Simulation summary

Formula	Symmetry	Method	Result
KFeS2	C2/c	r2SCAN	nearest neighbours (Fe–S) 2.23 Å; nearest neighbours (K–S) 3.32 Å
HfGeS	P4/nmm	r2SCAN	nearest neighbours (Ge–Ge) 2.56 Å; nearest neighbours (Hf–S) 2.70 Å